Formula & Symmetry & Theory & Result \\
\hline
D022 VNi$_{3}$ & - & PBE & calculated density 8.39 g cm⁻³; E$_{hull}$ (compound itself excluded from the hull) -46 meV/atom; cohesive energy 5.16 eV/atom; N(E$_{F}$) 0.63 per eV per atom \\
calcite-type TiBO3 & R-3c & PBE & incompressibility 177 GPa \\
Ti$_{8}$Sb & P6$_{3}$/mmc & r²SCAN & calculated density 5.24 g cm⁻³; E$_{hull}$ (compound itself excluded from the hull) 84 meV/atom; cohesive energy 4.56 eV/atom; N(E$_{F}$) 0.70 per eV per atom \\
SrB$_{2}$O$_{4}$ (strontium metaborate) & Pbcn & r²SCAN & calculated density 3.34 g cm⁻³; E$_{hull}$ (compound itself excluded from the hull) 7 meV/atom; cohesive energy 6.56 eV/atom \\
SbAsTe4 & P21 & r2SCAN+rVV10 & formation energy from the elements -0.01 eV/atom \\
MoRhGe & P-62m & r²SCAN & maximum local magnetic moment 0.96 Bohr magnetons; magnetisation μ$_{0M}$ 0.09 T; magnitude of the spin polarisation P at the Fermi energy 28 %; energy of the lowest non-ferromagnetic order relative to the ferromagnetic state -27.8 meV per magnetic atom \\
PdBi & I4$_{1}$/a & r²SCAN & formation energy from the elements -0.19 eV/atom \\
NaOH (caustic soda) & R3m & r2SCAN+rVV10 & total magnetic moment per atom 0.00 μB/atom \\